First-principles data

Within ωB97M-V//ωB97X-D3(BJ), gaseous Pd(CO)3 (name: tricarbonylpalladium) is found to have a C-centred 2p character of the orbital holding the additional electron in the structurally relaxed anion of 65 %, an O-centred 2p character of the orbital holding the additional electron in the structurally relaxed anion of 22 %, a residual weight of the relaxed anion's extra-electron orbital after projecting out the occupied free-atom shells of 13 % and a root-mean-square radius of the excess electron's orbital at the optimized anion geometry of 2.5 Å.
gaseous InMe3(C2H4) (name: (ethylene)trimethylindium) was studied in ωB97M-V//ωB97X-D3(BJ), where its C-centred 2p character of the orbital holding the additional electron in the structurally relaxed anion equals 83 %, its In-centred 5p character of the orbital holding the additional electron in the structurally relaxed anion equals 5 % and its root-mean-square radius of the excess electron's orbital at the optimized anion geometry equals 1.9 Å.
gaseous Ir(hfac)(CO)2 (name: dicarbonyl(hexafluoroacetylacetonato)iridium) was studied in ωB97M-V//ωB97X-D3(BJ), where its C-centred 2p character of the orbital holding the additional electron in the structurally relaxed anion equals 60 %, its O-centred 2p character of the orbital holding the additional electron in the structurally relaxed anion equals 29 %, its F-centred 2p character of the orbital holding the additional electron in the structurally relaxed anion equals 4 % and its root-mean-square radius of the excess electron's orbital at the optimized anion geometry equals 2.0 Å.
gaseous SiCl3(Me-amd) (name: trichloro(N,N'-dimethylacetamidinato)silane) was studied in ωB97M-V//ωB97X-D3(BJ), where its C-centred 2p character of the orbital holding the additional electron in the structurally relaxed anion equals 46 %, its N-centred 2p character of the orbital holding the additional electron in the structurally relaxed anion equals 25 %, its H-centred 1s character of the orbital holding the additional electron in the structurally relaxed anion equals 9 %, its C-centred 2s character of the orbital holding the additional electron in the structurally relaxed anion equals 5 %, its Si-centred 3p character of the orbital holding the additional electron in the structurally relaxed anion equals 5 % and its residual weight of the relaxed anion's extra-electron orbital after projecting out the occupied free-atom shells equals 6 %.
Within ωB97M-V//ωB97X-D3(BJ), gaseous AuMe(C2H4) (name: (ethylene)(methyl)gold) is found to have a C-centred 2p character of the orbital holding the additional electron in the structurally relaxed anion of 82 %, an Au-centred 6s character of the orbital holding the additional electron in the structurally relaxed anion of 9 % and a root-mean-square radius of the excess electron's orbital at the optimized anion geometry of 2.1 Å.
Within ωB97M-V//ωB97X-D3(BJ), gaseous Ir(C5Me5)(C2H4)2 (name: bis(ethylene)(pentamethylcyclopentadienyl)iridium) (remark: more diffuse functions might bind the anion more; the ion is at best metastable) is found to have a C-centred 2p character of the orbital holding the additional electron in the structurally relaxed anion of 59 %, an Ir-centred 5d character of the orbital holding the additional electron in the structurally relaxed anion of 23 %, a H-centred 1s character of the orbital holding the additional electron in the structurally relaxed anion of 6 %, a residual weight of the relaxed anion's extra-electron orbital after projecting out the occupied free-atom shells of 8 % and a root-mean-square radius of the excess electron's orbital at the optimized anion geometry of 2.5 Å.
Within ωB97M-V//ωB97X-D3(BJ), gaseous AlMe3(CO) (name: carbonyltrimethylaluminium) is found to have a C-centred 2p character of the orbital holding the additional electron in the structurally relaxed anion of 64 %, an O-centred 2p character of the orbital holding the additional electron in the structurally relaxed anion of 26 %, a residual weight of the relaxed anion's extra-electron orbital after projecting out the occupied free-atom shells of 6 % and a root-mean-square radius of the excess electron's orbital at the optimized anion geometry of 1.6 Å.
gaseous AuMe(CNMe) (name: methyl(methyl isocyanide)gold) was studied in ωB97M-V//ωB97X-D3(BJ), where its C-centred 2p character of the orbital holding the additional electron in the structurally relaxed anion equals 66 %, its N-centred 2p character of the orbital holding the additional electron in the structurally relaxed anion equals 10 %, its Au-centred 5d character of the orbital holding the additional electron in the structurally relaxed anion equals 5 %, its C-centred 2s character of the orbital holding the additional electron in the structurally relaxed anion equals 4 %, its residual weight of the relaxed anion's extra-electron orbital after projecting out the occupied free-atom shells equals 6 % and its root-mean-square radius of the excess electron's orbital at the optimized anion geometry equals 2.1 Å.
gaseous Zn(acac)2 (name: bis(acetylacetonato)zinc) was studied in ωB97M-V//ωB97X-D3(BJ), where its C-centred 2p character of the orbital holding the additional electron in the structurally relaxed anion equals 62 %, its O-centred 2p character of the orbital holding the additional electron in the structurally relaxed anion equals 23 %, its H-centred 1s character of the orbital holding the additional electron in the structurally relaxed anion equals 9 %, its residual weight of the relaxed anion's extra-electron orbital after projecting out the occupied free-atom shells equals 6 % and its root-mean-square radius of the excess electron's orbital at the optimized anion geometry equals 2.1 Å.
Within ωB97M-V//ωB97X-D3(BJ), gaseous SiF3(NCO) (name: trifluoro(isocyanato)silane) is found to have a C-centred 2p character of the orbital holding the additional electron in the structurally relaxed anion of 28 %, an O-centred 2p character of the orbital holding the additional electron in the structurally relaxed anion of 22 %, a N-centred 2p character of the orbital holding the additional electron in the structurally relaxed anion of 20 %, a C-centred 2s character of the orbital holding the additional electron in the structurally relaxed anion of 16 %, a residual weight of the relaxed anion's extra-electron orbital after projecting out the occupied free-atom shells of 12 % and a root-mean-square radius of the excess electron's orbital at the optimized anion geometry of 1.6 Å.
gaseous Hhfac (name: hexafluoroacetylacetone (enol)) was studied in ωB97M-V//ωB97X-D3(BJ), where its C-centred 2p character of the orbital holding the additional electron in the structurally relaxed anion equals 62 %, its O-centred 2p character of the orbital holding the additional electron in the structurally relaxed anion equals 29 %, its F-centred 2p character of the orbital holding the additional electron in the structurally relaxed anion equals 5 % and its root-mean-square radius of the excess electron's orbital at the optimized anion geometry equals 1.9 Å.
gaseous Ir(Me-amd)(CO)2 (name: dicarbonyl(N,N'-dimethylacetamidinato)iridium) was studied in ωB97M-V//ωB97X-D3(BJ), where its C-centred 2p character of the orbital holding the additional electron in the structurally relaxed anion equals 38 %, its Ir-centred 5d character of the orbital holding the additional electron in the structurally relaxed anion equals 21 %, its O-centred 2p character of the orbital holding the additional electron in the structurally relaxed anion equals 14 %, its C-centred 2s character of the orbital holding the additional electron in the structurally relaxed anion equals 7 %, its residual weight of the relaxed anion's extra-electron orbital after projecting out the occupied free-atom shells equals 13 % and its root-mean-square radius of the excess electron's orbital at the optimized anion geometry equals 2.3 Å.